Computed values

- amorphous InGaZnO₄ generated with a cooling rate of 270 K/ps, Ga atom (bonded to 4 O; 3.21 Å from the defect) at interstitial H (charge -1; as H on metal; nearest metals Zn at 1.7 Å, Zn at 1.7 Å, Zn at 2.4 Å, Zn at 2.5 Å and Zn at 3.0 Å): HSE06 on r2SCAN geometries (remark: such values missed their lab check; a learned potential made the glass; usually not the lowest form at this charge) ⁷¹Ga quadrupolar coupling constant C_Q 20.8 MHz